- amorphous Si-Y-La-O (cation ratio Si:Y:La = 81:13:6): r2SCAN+rVV10 (remark: a learned potential made the glass; this method failed its lab check; its conductivities tend to be low) Allen–Feldman κ at 100 K 0.392 W/m·K, Allen–Feldman κ at 150 K 0.532 W/m·K, Allen–Feldman κ at 200 K 0.629 W/m·K, Allen–Feldman κ at 250 K 0.700 W/m·K, Allen–Feldman κ at 400 K 0.831 W/m·K, Allen–Feldman κ at 500 K 0.879 W/m·K
- amorphous ZrO2, Ga_Zr: HSE06 (remark: this method failed its lab check; a learned potential made the glass) SD of the (0/-1) level above EV over sites 0.24 eV, SD of the (-1/-2) level above EV over sites 0.32 eV, SD of the (-2/-3) level above EV over sites 0.49 eV, SD of the (-1/-3) level above EV over sites 0.26 eV
- amorphous Al-B-Na-O (cation ratio Al:B:Na = 77:15:8): r2SCAN+rVV10 (remark: a learned potential made the glass) mass per unit volume 2.911 g/cm3, modulus of elasticity in tension 125.302 GPa, average number of nearest neighbors per cation 4.517, mean nearest-neighbour bond distance 1.835 angstrom, E_form -3.060 eV atom⁻¹
- amorphous InGaZnO4, Zn_Ga, avg. over sites: HSE06 (remark: this method missed its lab check; a learned potential made the glass; only 3 of 6 sites gave a value) vertical transition level (-1 → 0) relative to the valence band maximum 0.10 eV, Ec − E_vert(-1→0) 2.67 eV